Simulation summary

CaSc2Te4 (space group Cmcm) was studied in r2SCAN+rVV10, where its distance to the next valence band equals 0.13 eV.
Within r²SCAN, ReLi<sub>2</sub>H<sub>9</sub> (space group Cm) is found to have a distance to the next valence band of 0.08 eV.
NaCl<sub>3</sub> (space group Pnma) was studied in r²SCAN, where its distance to the next valence band equals 0.00 eV.
Within r2SCAN+rVV10, C<sub>3</sub>H<sub>15</sub>Mo<sub>3</sub>N<sub>3</sub>S<sub>4</sub> (space group P-1) is found to have a distance to the next valence band of 0.00 eV.
NaCs<sub>2</sub>AsCl<sub>6</sub> (space group Fm-3m) was studied in r2SCAN+rVV10, where its distance to the next valence band equals 0.70 eV.
Y4TiO4Se4 (space group C2/m) was studied in r²SCAN, where its distance to the next valence band equals 0.07 eV.
C<sub>11</sub>H<sub>18</sub>Cl<sub>3</sub>N<sub>3</sub>O<sub>3</sub> (space group Pc) was studied in r2SCAN+rVV10, where its distance to the next valence band equals 0.00 eV.
C<sub>21</sub>H<sub>21</sub>NO (space group P1) was studied in r2SCAN+rVV10, where its distance to the next valence band equals 0.39 eV.
Within r²SCAN, ordered SrAgAs<sub>0.5</sub>P<sub>0.5</sub> (space group P-6m2) is found to have a distance to the next valence band of 0.00 eV.
Ba<sub>2</sub>TeO<sub>5</sub> (space group C2/c) was studied in r²SCAN, where its distance to the next valence band equals 0.00 eV.
Ba3AlBi3 (space group Cmce) was studied in r2SCAN+rVV10, where its distance to the next valence band equals 0.00 eV.
HfHSeI (space group R3m) was studied in r2SCAN+rVV10, where its distance to the next valence band equals 0.73 eV.
Y<sub>3</sub>HoCs<sub>4</sub>Se<sub>8</sub> (space group R-3m) was studied in r2SCAN+rVV10, where its distance to the next valence band equals 0.00 eV.
K2CaCeSe4 (space group P2/m) was studied in r2SCAN+rVV10, where its distance to the next valence band equals 0.03 eV.
C<sub>10</sub>H<sub>10</sub>N<sub>2</sub> (space group P2<sub>1</sub>) was studied in r2SCAN+rVV10, where its distance to the next valence band equals 0.00 eV.
Within r²SCAN, NbZrBi<sub>3</sub>O<sub>9</sub> (space group P2<sub>1</sub>) is found to have a distance to the next valence band of 0.09 eV.